First-principles data

## Ti6IrGa in Pm-3, no. 200, (312) face
DFT-PBEsol results
work function Φ: 3.70 eV